compound; space group; system; theory; remark; result
SrZn₂F₆; No. 12; under biaxial strain of +2.4% in the (001) plane, other dimensions fixed; DFT (r2SCAN); -; "average nearest-neighbor distance 2.065 Å; minimum first-shell distance around Zn 1.962 Å; maximum first-shell Zn–neighbour separation r_max 2.113 Å"
ZnTl₂SnAs₄; No. 121; -; hybrid DFT (HSE06); -; average volume per atom 27.8 Å³/atom
Ag₅Pd; No. 155; -; AM05; doubtful: it includes the strain energy of another functional's geometry; enthalpy of formation -0.02 eV/atom
Hf₂PtSSe₅; No. 156; -; hybrid DFT (HSE06); -; "theoretical E_g (direct) 1.738 eV; reciprocal of the direction-averaged inverse hole effective mass 0.828 m_0"